{"compound": "AlMoV4", "space_group": "P4/mmm, tetragonal", "system": "under 2 GPa pressure", "method": "DFT-HSE06", "average DOS within approximately ±0.2 eV of the Fermi level [states/eV per atom]": 0.529}
{"compound": "Mg2NiAg3", "space_group": "R-3m", "method": "DFT-PBEsol", "average DOS within approximately ±0.2 eV of the Fermi level [states/eV per atom]": 0.450, "arithmetic mean of the Voigt and Reuss shear moduli [GPa]": 34.68, "VRH Young's modulus [GPa]": 92.74, "single-crystal elastic constant C11 [GPa]": 151.8, "single-crystal elastic constant C12 [GPa]": 78.55, "single-crystal elastic constant C13 [GPa]": 61.70}